LAK on r²SCAN geometries predicts that an O atom (bonded to 3 In and 1 Ga; to 2 In and 1 Ga without the defect; 3.00 Å from the defect) at an O vacancy holding two H (charge +2; as one H on metal and a hydroxyl; the missing O was bonded to 4 In; nearest metals In at 2.1 Å, In at 2.2 Å, In at 2.3 Å, In at 2.7 Å and In at 3.6 Å) in amorphous InGaZnO_x (In/Ga/Zn molar ratio 4/1/1) (remark: such values missed their lab check; a learned potential made the glass; includes a lasting rearrangement of the glass) has a C_Q(¹⁷O) of 3.86 MHz.
r²SCAN predicts that a Ga atom (bonded to 5 O; to 4 O without the defect; 3.27 Å from the defect) at an O vacancy (charge +2; the missing O was bonded to 2 In, 1 Ga and 1 Zn; nearest metals In at 2.1 Å, In at 2.3 Å, Ga at 2.4 Å, Zn at 2.9 Å and Ga at 3.3 Å) in amorphous InGaZnO_x (In/Ga/Zn molar ratio 3/1/2) (remark: not checked against measurements; a learned potential made the glass; includes a lasting rearrangement of the glass; without the cell's charged background, about 0.2 eV higher per unit of positive charge; with the core hole its sign may differ) has a Ga 1s binding energy shift without final-state effects, relative to the Ga average in the defect-free film of 0.43 eV and an initial-state gallium 1s core-electron binding energy minus that of the same atom without the defect of 0.07 eV.
DD-PBE0 on HSE06 geometries gives B on Ge's site next to interstitial H in zinc-blende SiGe (F-43m) (an ordered alloy, charge -1, spin 1/2, about C3v symmetry, nucleus: Si with 4 Ge at 2.39 to 2.41 Å, 3.71 Å from the atom with the most spin, mean of 3 alike) (remark: this charge is never the stable one; probably depends on the cell's size; the isotropic part lacks core polarization) a ²⁹Si Fermi contact term of -30.4 MHz and an anisotropic ²⁹Si hyperfine constant b (A∥ = a + 2b) of -1.07 MHz.
a collision-limit estimate on ωB97M-V//PBE0-D3(BJ) gives the gas-phase reaction Co(CO)2(NO)(PH3) → Co(CO)2(NO) + PH3 (remark: not checked against measurements; the functionals disagree widely; spin-contaminated) a log10 of an upper bound on the high-pressure rate constant in s⁻¹ at 200 °C of 6.6, a log10 of an upper bound on the high-pressure rate constant in s⁻¹ at 300 °C of 8.6 and a log10 of an upper bound on the high-pressure rate constant in s⁻¹ at 400 °C of 10.0.
LDA gives wurtzite-type Al0.67Sc0.33N with gallium substituted on 8.33% of the cation sites ((0001) film with εxx = εyy = -3% in the film plane, one Al28Sc16Ga4N48 SQS supercell, all dipoles reversed together via the layered hexagonal structure) (remark: not checked against measurements) a ΔEsw (switching barrier) of 436.5 meV per formula unit and an energy of the polarization-reversed state with respect to the starting state, for a fixed dopant arrangement of 1.2 meV per formula unit.
LAK on r²SCAN geometries predicts that a Zn atom (bonded to 4 O; 2.96 Å from the defect) at an O vacancy (charge +2; the missing O was bonded to 1 In, 1 Ga and 1 Zn; nearest metals In at 2.2 Å, Zn at 2.7 Å, Ga at 2.8 Å, Zn at 3.0 Å and Zn at 3.2 Å) in low-density amorphous structure of InGaZnO4 at 5.24 grams per cubic centimetre (remark: such values missed their lab check; a learned potential made the glass) has a ⁶⁷Zn quadrupolar coupling constant C_Q of -18.0 MHz.
r²SCAN predicts that wurtzite-type AlN with lanthanum substituted on 16.7% of the cation sites ((0001) film with εxx = εyy = 0% in the film plane, one Al40La8N48 SQS supercell, all dipoles reversed together via the layered hexagonal structure) (remark: not checked against measurements) has a ΔEsw (switching barrier) of 428.6 meV per formula unit, an energy of the polarization-reversed state with respect to the starting state, for a fixed dopant arrangement of 11.1 meV per formula unit and a ½ΔP on switching, c-axis component of 121.9 μC/cm².
PBE0-D3(BJ)//ωB97X-D3(BJ) gives the gas-phase dissociative electron attachment e⁻ + Rh(Me-amd)(cod) → Rh(Me-amd)⁻ + cod (Me-amd: N,N'-dimethylacetamidinato, cod: 1,5-cyclooctadiene) (remark: not checked against measurements; a ground state's spin is unsure) a 0 K thermochemical limit for the reaction of 3.38 eV.
r²SCAN+rVV10 predicts that a free-standing (001) film of 2 cation layers cut from non-polar orthorhombic (Pbcn) Hf0.5Zr0.5O2 (indexed on a 5.0 × 5.7 × 5.2 Å cell, Hf and Zr in alternate planes, bare) (remark: not checked against measurements; the film left that phase as it relaxed, and what it became depends on the search) has a surface excess energy per unit area relative to the parent crystal, averaged over both sides of 1.585 J m⁻², an E − E(bulk monoclinic P21/c) of 1526.3 meV per cation and an absolute value of the vacuum-level discontinuity across the film of 0.00 eV.
optB88-vdW//rev-vdW-DF2 gives TaBr2* + H* → TaBr* + HBr* on Si-terminated TaSi2(10-12) (remark: this method puts whole depositions too far uphill) an energy change of the surface reaction, each species adsorbed on its own of 1.43 eV.
r²SCAN+rVV10 predicts that HBr adsorbed on bare wurtzite ZnO(10-10) (coverage 0.75 per nm², intact) (remark: at best metastable, as a reacted form is lower in r2SCAN+rVV10) has a surface preparation energy (distortion to the adsorption geometry) of 0.06 eV, an E(adsorbate in adsorbed geometry) − E(relaxed free adsorbate) of 0.00 eV, an interaction energy of the strained adsorbate and surface in the distortion/interaction analysis of -0.70 eV, a non-local dispersion part of the adsorption energy of -0.16 eV, a ΔZPVE upon adsorption of 0.05 eV and a largest harmonic wavenumber of the adsorbed species of 2538 cm-1.
r²SCAN ΔSCF on r²SCAN+rVV10 geometries gives a surface O atom (bonded to H and Si, and to Hf of the adsorbate; level with the adsorbate-free surface's top heavy atom) beside the adsorbed product of the step Hf-O-H* + InMe3 → Hf-O-InMe2* + CH4 (earlier: HfCl4 binds at O-H and loses Cl as HCl, then H2O replaces the grafted group's Cl with OH, releasing HCl (three times)) on α-cristobalite SiO2(101) surface with 4.9 single silanol groups per nm² (at a coverage of 0.61/nm²) (remark: its lab check passed, but had no case like this; the product may have lower forms) an O 1s core-level binding energy (CLBE, from the surface's pre-adsorption vacuum level, aligned to one measured peak) of 539.48 eV, an O 1s binding energy shift relative to the substrate peak of 1.51 eV, an initial-state contribution to the O 1s core-level shift relative to the substrate peak of 1.33 eV and a final-state (screening) contribution to the O 1s binding energy shift from the substrate line of 0.18 eV.
binary-encounter-Bethe (BEB) theory on Hartree-Fock orbitals with an ωB97M-V threshold predicts that gaseous MoFCl3 (name: trichlorofluoromolybdenum) (remark: not checked against measurements; Hartree-Fock's electronic state may differ from DFT's) has a total electron-impact ionization cross section at 10 eV of 0.0822 Å², a total electron-impact ionization cross section at 12 eV of 0.343 Å², a total electron-impact ionization cross section at 15 eV of 1.21 Å², a total electron-impact ionization cross section at 20 eV of 4.25 Å², a total electron-impact ionization cross section at 30 eV of 8.65 Å² and a total electron-impact ionization cross section at 50 eV of 12.4 Å².
LDA gives a parallel bilayer of MoSe2 midway between AbA BcB and AbA CaC stacking (at -2% biaxial strain, sites lettered from the bottom, anions in capitals) (remark: not checked against measurements) a stacking energy relative to AbA BcB of 18.10 meV per unit cell and a vdW gap d_vdW (atomic plane to atomic plane) of 3.232 Å.
LC-ωPBE-D3(BJ)/SMD//B3LYP-D4 gives acid hydrolysis of the Si–O bond in the SiO2 cluster model Si(OH)3-OSiH3 by aqueous H3O⁺ (explicit solvation by 3 further H2O, 1 mol dm⁻³ etchant, associative mechanism as an alternative to the lowest route found) (remark: this method missed its lab check; probably too high, as the hydronium must stay beside the bond) a maximum Gibbs energy rise from the reactants or any minimum to a later transition state at 25 °C of 92.3 kJ/mol.
harmonic transition-state theory on r²SCAN+rVV10//rev-vdW-DF2 gives the reaction SiCl* → Cl* + Si* on Si-terminated MnP-type RhSi(011) (axes b < a < c) (remark: the same calculation in rev-vdW-DF2 missed its lab check on barriers) a log10 of the forward rate coefficient in s⁻¹ at 200 °C of 7.4, a log10 of the forward rate coefficient in s⁻¹ at 300 °C of 8.3, a log10 of the forward rate coefficient in s⁻¹ at 400 °C of 8.9 and a log10 of the site-normalized backward rate constant in s⁻¹ at unit coverages, 300 °C of 5.3.
rev-vdW-DF2 predicts that Mo(321) with adsorbed SiHOH (remark: this method missed its lab check; some starts fell apart, so it may be short-lived) has a formation energy (gas-phase references: H2O, SiH4, H2) of -2.92 eV.
r²SCAN+rVV10 gives 2L WSSe (SWSe–SeWS, AbA BcB stacking) (stacking order: bottom → top, anions: uppercase, doping: symmetric dual gate, carrier temperature: 300 K, geometry: fixed, step: top vacuum − bottom vacuum, each extrapolated to midway between the outermost atoms) (remark: this method missed its lab check) a potential step at a hole density of 3×10¹³ cm⁻² of -15.6 mV, a potential step at a hole density of 1×10¹³ cm⁻² of -26.1 mV, a potential step at a hole density of 0.3×10¹³ cm⁻² of -32.2 mV, a Δφ at zero carrier concentration of -35.5 mV, a potential step at an electron density of 0.3×10¹³ cm⁻² of -31.3 mV and a potential step at an electron density of 1×10¹³ cm⁻² of -23.4 mV.
HSE06+rVV10 on r²SCAN+rVV10 geometries gives single sodium adatom on suspended monolayer InSe without defects (remark: the same calculation in r2SCAN+rVV10 missed its lab check; may not be converged) an E_ads at the most favorable site, referenced to the isolated atom, positive for binding of 1.19 eV and a transition-state energy relative to the isolated atom, for passage through the sheet of 1.20 eV.
DD-PBE0 on HSE06 geometries predicts that a Sb(N) center in β-trisilicon tetranitride (P63/m, no. 176) (charge +1, spin 1/2, on the N site with 3 Si at a mean 1.74 Å, about Cs symmetry, nucleus: N with 3 Si at 1.75 to 1.76 Å, 2.69 Å from the atom with the most spin, mean of 2 alike) (remark: this charge is never the stable one) has a ¹⁴N isotropic hyperfine coupling constant of 24.5 MHz, a dipolar hyperfine coupling T of ¹⁴N (A∥ = A_iso + 2T) of 6.44 MHz, a CQ(¹⁴N) of -2.08 MHz and an integrated spin magnetization in the atom's Voronoi volume of 0.123 electrons.
PBEsol ΔSCF on r²SCAN+rVV10 geometries gives a C atom (bonded to 3 H and Si; C-Si 1.88 Å) of intact adsorbed SiMe2(NMe2)2 on bare α-Al2O3(0001) (coverage 0.73 per nm²) (remark: not checked against measurements; at best metastable, as a reacted form is lower) a C 1s core-level shift with respect to C bound to 3 H and Si in gaseous bis(dimethylamino)dimethylsilane of 0.78 eV.
PBE0-D3(BJ)//ωB97X-D3(BJ) predicts that the gas-phase dissociative electron attachment e⁻ + Mg(NH2)(NEtMe) → Mg(NEtMe)⁻ + NH2 (remark: not checked against measurements) has a 0 K thermochemical limit for the reaction of 2.33 eV.
PBE0-D3(BJ)/SMD//B3LYP-D4 predicts that the hydrolysis of the Si-Si bond in SiH2(OH)-Si(OH)3 (a cluster model of silicon) in aqueous solution (3 additional explicit water molecules, pure water, associative mechanism) (remark: this method missed its lab check) has a maximum Gibbs energy rise from the reactants or any minimum to a later transition state at 25 °C of 113.5 kJ/mol and a log10 of the per-bond transition state theory rate in s⁻¹ at 25 °C in pure H2O of -7.1.
transition-state theory on optB88-vdW//r²SCAN+rVV10 gives the reaction [C4H10O3P]H* + Hf(NMe2)4 → [C4H10O3P]Hf(NMe2)3* + HNMe2 (Hf(NMe2)4 = tetrakis(dimethylamido)hafnium) at a full inhibitor layer of butylphosphonic acid (bound by BuPO3H2 + OH* → PC4H10O3* + H2O; 4.5 per nm²), less one molecule per cell, on hydroxylated m-ZrO2(-111) slab carrying 4.5 bridging OH per nm² (lateral cell area 1.33 nm², under 10 Pa of gas) (remark: not checked against measurements; a chelated product may be lower; the reference layer relaxed to a lower form; with estimated vibrations) an Arrhenius activation energy for desorption of the gaseous product at 250 °C of 0.84 eV and a decadic logarithm of the rate constant for release of the gaseous product from the surface in s⁻¹ at 250 °C of 11.4.
r²SCAN predicts that the Σ83 (119)[1-10] symmetric tilt grain boundary in fcc Cu (remark: this method missed its lab check; may depend on the cell's size) has a grain boundary energy of 0.722 J m⁻² and an interfacial excess volume per unit area of 0.17 Å.
PBEsol + Boltzmann transport with a constant relaxation time gives hafnium lead carbide MAX phase (r²SCAN geometry) (remark: the same calculation in r2SCAN missed its lab check on Hall coefficients for a constant mean free path; so anisotropic that a polycrystal's value can lie far from the mean) an ordinary low-field Hall coefficient RH for B ∥ a at 295 K (negative for electrons) of -4.48 ×10⁻¹⁰ m³/C, an ordinary part of the weak-field Hall coefficient at 295 K for H//c (RH < 0 if electron-like) of -1.40 ×10⁻¹⁰ m³/C and a low-field ordinary Hall constant at 295 K, averaged over field directions (positive if hole-like) of -3.46 ×10⁻¹⁰ m³/C.
HSE06 gives an O vacancy with 2 neighboring O replaced by 2 N, near the a-Al2O3/a-InGaZnO4 interface (2.0 Å into the a-Al2O3 from interface 1) (remark: one site in one model; a metastable level; the glass itself may hold the carrier; includes a wider rearrangement of the stack; this method missed its lab check) an Et − Ev (+3/+2), a-InGaZnO4 of 1.69 eV and an Et − Ev (+2/+1), a-InGaZnO4 of 1.68 eV.
B2GP-PLYP-D3(BJ)//ωB97X-D3(BJ) gives the electron-induced heterolytic cleavage CF2ClI → CF2Cl⁺ + I⁻ in the gas phase (remark: not checked against measurements) a 0 K thermochemical limit for the reaction of 7.59 eV.
r²SCAN predicts that O on F's site next to a vacancy of F in CaF2 (Fm-3m) (charge 0) has a mean Bader charge on 2 Ca atoms at 2.0 Å from the defect centre of 1.64 e, a mean Bader charge on 4 F atoms at 2.8 Å from the defect centre of -0.85 e, a mean Bader charge on 4 F atoms at 3.2 Å from the defect centre of -0.84 e, a mean Bader charge on 2 Ca atoms at 3.2 Å from the defect centre of 1.66 e, a mean Bader charge on 2 Ca atoms at 3.4 Å from the defect centre of 1.67 e and a Q_F (Bader, single atom at r = 3.7 Å from the defect centre) of -0.85 e.
r²SCAN predicts that an In atom (bonded to 6 O; 3.72 Å from the defect) at interstitial H (charge +1; as a hydroxyl; nearest metals Zn at 2.3 Å, In at 2.6 Å, In at 2.8 Å, In at 2.9 Å and Zn at 3.2 Å) in In-Zn-O in the amorphous phase (In:Zn at. ratio 1:2) (remark: not checked against measurements; a learned potential made the glass; without the cell's charged background, about 0.2 eV higher per unit of positive charge; with the core hole its sign may differ) has an In 1s binding energy shift without final-state effects, relative to the In average in the defect-free film of -0.06 eV and an initial-state indium 1s core-electron binding energy minus that of the same atom without the defect of -0.01 eV.
HSE06-D3//r²SCAN+rVV10 gives SiH2Cl2 adsorbate on a hydroxylated In2O3(111) surface (bixbyite structure) with a bridging OH coverage of 3.4 per nm² (adsorbed as the whole molecule, 0.56 per square nanometre) (remark: not checked against measurements; a bond of the surface opens) an E_slab+ads − E_slab − E_ads,free of -1.87 eV.
PBE0-D3(BJ)//ωB97X-D3(BJ) predicts that the gas-phase dissociation OPh → Ph + O (parent molecule: phenoxyl radical) (remark: not checked against measurements) has a D_0 of 5.44 eV.